Computed values

r2SCAN on r2SCAN+rVV10 geometries predicts that a surface Ta atom (bonded to 5 N, and to Cl and W of the adsorbate; 0.4 Å below the adsorbate-free surface's top heavy atom; one of 2 alike) beside intact adsorbed WCl5 on structurally distorted (100)-oriented cubic TaN with a bare surface (surface concentration Γ = 0.65 nm⁻²) (remark: the thin slab distorts; the surface is metastable, as it has a lower form) has a ground-state Bader charge of Ta of 1.92 e and a Bader atomic charge q(Ta) in the core-hole final state, hole charge counted of 1.43 e. r2SCAN ΔSCF predicts that a Zn atom (neighbours O at 1.93, 1.98, 2.00 and 2.06 Å; nearest metal Zn at 2.76 Å) in non-crystalline In-Zn oxide of metal composition In:Zn = 1:5 (defect-free quenched configuration #5) (remark: not checked against measurements; a learned potential made the glass) has a core-electron binding energy shift ΔCEBE of Zn 2p from the Zn mean in the defect-free film of -0.07 eV. ωB97M-V/SMD//B3LYP-D4 predicts that the third transition state in the aqueous cleavage of the Si-O bond of Si(OH)3-OSO2OH (a cluster model of SiO2 in sulfuric acid) by H3PO4 with H3O⁺ (3 further explicit waters, etchant at 1 mol/L, its parts already together, associative path; at this point: Si-O breaks) has a Si(central)–O(leaving) Wiberg index of 0.26, an IAO partial charge of the central Si of 1.91 e and a net atomic charge of the leaving O from IAO population analysis of -0.97 e. HSE06 ΔSCF on r2SCAN geometries predicts that a Ga atom (with a share of the trapped electrons; neighbours O at 1.88, 1.89 and 1.93 Å; nearest metal Ga at 2.56 Å; 1.48 Å from the defect) at an O vacancy with one H 2.8 Å away (charge -1; as H on metal; the missing O was bonded to 2 Ga and 2 Zn; the metals nearest to the vacant site are Ga at 1.5 Å, Ga at 1.6 Å, Zn at 2.5 Å, Zn at 2.8 Å and Ga at 3.6 Å) in reduced-density amorphous InGaZnO4 (ρ = 5.24 g cm⁻³) (remark: not checked against measurements; a learned potential made the glass; metals trap two of the electrons, and in HSE06 such forms are almost never as stable as charge +1; without the cell's charged background, about 0.2 eV higher per unit of positive charge) has a core-electron binding energy shift ΔCEBE of Ga 2p from the Ga mean in the defect-free film of -0.52 eV. DFT-r2SCAN predicts that an O atom (bonded to 2 Ga; to 2 Ga and 1 Zn without the defect; 1.55 Å from the defect) at interstitial H (charge -1; as a hydroxyl; nearest metals Ga at 2.3 Å, Ga at 2.4 Å, Ga at 2.4 Å, Zn at 2.7 Å and Ga at 3.1 Å) in non-crystalline Ga-Zn oxide of metal composition Ga:Zn = 5:1 (remark: such values missed their lab check; a learned potential made the glass; metals trap two of the electrons; includes a lasting rearrangement of the glass) has a ¹⁷O quadrupole coupling C_Q (eQV_zz/h) of 4.15 MHz and an electric field gradient asymmetry parameter of 0.78. HSE06 ΔSCF on r2SCAN+rVV10 geometries gives an S atom (bonded to H and C, and to Zr of the surface; donating an H bond to O) of intact adsorbed MeSH on clean m-ZrO2(-111) (surface concentration Γ = 0.75 nm⁻²) (remark: its lab check passed, but had no case like this; at best metastable, as a reacted form is lower) a S 2p3/2 core-level binding energy (CLBE, from the surface's pre-adsorption vacuum level, aligned to one measured peak) of 168.62 eV. DFT-HSE06 predicts that Zn,W-codoped polar orthorhombic Hf0.5Zr0.5O2 (Pca2₁) with 6.25% Zn and 6.25% W on the cation sites (mechanically free, single Hf14Zr14Zn2W2O64 SQS, monodomain, long axis as 1, polarization as 3, sign of P taken from the fluorite reference) (remark: not checked against measurements) has an elastic constant C11 of 284 GPa, an elastic constant C22 of 377 GPa, an elastic constant C33 of 377 GPa, an elastic constant C23 of 122 GPa, an elastic constant C13 of 77 GPa and an elastic constant C12 of 108 GPa. r2SCAN + Landauer transport predicts that Ni at the Σ9 (221)[1-10] symmetric tilt grain boundary in fcc Rh (substituting for Rh, 2.31 solute atoms per nm²) (remark: this method missed its lab check on pure metals' clean boundaries; what a magnetic solute adds depends strongly on the functional; the functionals differ on the solute's moment; may not be converged) has a specific resistance of the spin-up channel of 0.956 fΩ m² and a spin-down RA product of 0.865 fΩ m².